Within PBEsol, the (110) face of TiHfCN in P4/mmm (6.6 Å film) is found to have an electron work function of 3.16 eV.

Within HSE06, RbCdInI₅Br in P1 (remark: doubtful) is found to have a hole effective mass mh* harmonically averaged over directions of 1.434 m_e.

Within PBEsol, Zr₆Ru₂LiZn₃ in I4mm is found to have a ΔHf of -0.31 eV atom⁻¹.

Within LDA, the (010) face of BaCaCdPAs in Cmc2₁ (8.6 Å film) is found to have an ionization potential (IP) of 2.61 eV.

Within r2SCAN, a neutral Ba vacancy in BaSr2Zn in C2/m (32-atom cell, from the pure elements) is found to have a defect formation energy of 1.64 eV.

Within r2SCAN, CuZrP₂ in P4/nmm is found to have a V/N of 15.1 Å³ per atom.

Ag_Ti in B27 titanium monosilicide (1 in 16) was studied in r2SCAN, where its substitution energy E_sub equals 3.53 eV.

Within PBEsol, the (100) face of Pt₃Ni in I4/mmm (5.7 Å film) is found to have an electron work function of 5.59 eV.

The (11-20) surface of FrKCl2 in R-3m (7.0 Å film) was studied in HSE06, where its surface energy γ equals 0.20 J/m².

RuRh in P-3m1 was studied in MACE-MPA-0 (machine-learned potential), where its V/N equals 14.0 Å³ per atom.

Within HISS, Cd substituting for Ca in Ca3UO6 in R-3 (1 in 12) is found to have a calculated largest energy gap near the Fermi level of 5.113 eV and a calculated HOMO-LUMO gap of 5.113 eV.

Within r2SCAN, the (001) face of ZrTaN₃ in Pnma (12.0 Å film) is found to have an ionization potential (IP) of 5.16 eV.

Within optB86b-vdW, a neutral Mg vacancy (next to 2 La, 8 Mg and 2 Zn) in Mg4LaZn in Pmma (24-atom cell, from the pure elements) (remark: doubtful: it includes the strain energy of another functional's geometry) is found to have a defect formation energy of 1.22 eV.

The (112̄0) face of CoAgAl₂ in P3̄m1 (8.5 Å film) was studied in GAM, where its electron work function equals 4.11 eV.

Neutral Geᵢ in La₂Ni₂GeAs in P6̄m2 (24-atom cell, from the pure elements) was studied in LDA (remark: doubtful: it includes the strain energy of another functional's geometry), where its defect formation energy equals -0.18 eV.

The (110) face of ordered Zr₀.₂Ti₀.₈Fe in P4/mmm (4.2 Å film) was studied in EAM (force field), where its surface energy γ equals 1.94 J/m².